Simulation summary

Crystal & Symmetry & System & Theory & Remark & Substitution energy [eV] \\
\hline
Pt3SSe5 & P3m1 & Sb substituting for S, 1 in 4 & DFT-PBE & doubtful: it includes the strain energy of another functional's geometry & 0.00 \\
SrTiO$_3$ (strontium titanate) & P4/mmm, no. 123 & Ta$_{\mathrm{Ti}}$ defect, under -0.75% of biaxial strain in the (001) plane, 1 in 8 & DFT-PBEsol & - & 0.68 \\